First-principles data

At the HSE06 hybrid DFT level, near-interfacial O_i defect in an a-Al2O3/a-InGaZnO4 stack (0.5 Å into the amorphous InGaZnO4 from interface 2, bonded to 1 O + 1 Zn at charge +2, bonded to 1 Al + 2 In + 1 Zn at charge -2, Fermi level at the VBM of amorphous InGaZnO4, against O2 molecules) (remark: one site in one model; includes a wider rearrangement of the stack; not converged with the cell's size; its depth differs with its charge; not checked against measurements) shows a formation energy (charge -2) of 4.04 eV.
According to DFT (PBEsol), the band of the antisymmetric Mo-F stretch of F bonded to Mo (one mode per cell) at the reacting site after the step MoF6 → MoF5* + F* on bare (-111) surface of monoclinic HfO2 (lateral cell size 1.3 nm²) (remark: other bonds also changed, which the equation doesn't show; the product may have lower forms) has a mean length of the stretching bonds of 1.847 Å.
According to LAK ΔSCF on r2SCAN geometries, the metal atom (of those within 4 Å) whose 1s level changes most at an O vacancy (charge +2) in In2O3 with an amorphous structure (remark: not checked against measurements; a learned potential made the glass; some sites aren't minima in HSE06; some sites include a lasting rearrangement of the glass) has a scatter (1σ) of the core-level In 3d binding-energy shift (over 29 sites where that is In) of 0.25 eV.
At the r2SCAN ΔSCF on r2SCAN+rVV10 geometries level, a C atom (bonded to O and 2 C) of intact adsorbed acetone on clean anatase TiO2(101) (at a coverage of 0.86/nm²) (remark: not checked against measurements; less sure, as electrons probably drifted into a level that the hole pulls down) shows a core-level C 1s binding-energy shift (relative to C bonded to O and 2 C in gaseous acetone) of 0.13 eV and a final-state (screening) part of the C 1s shift (relative to C bonded to O and 2 C in gaseous acetone) of -1.82 eV.